DFT results

1. amorphous form of InGaZnO$_{4}$, O atom (bonded to 1 In and 2 Ga; 3.01 Å from the defect) at an O vacancy (charge +2; the missing O was bonded to 3 In and 1 Ga; nearest metals In at 2.2 Å, Ga at 2.2 Å, In at 2.4 Å, In at 2.9 Å and Zn at 3.5 Å): HSE06 on r²SCAN geometries (remark: such values missed their lab check; a learned potential made the glass) ¹⁷O quadrupolar coupling constant C_Q 5.46 MHz